## B2 ZrRu [#221], at 6 GPa
r²SCAN results
electron-phonon coupling constant λ: 0.161
electron MFP at 300 K: 35.62 nm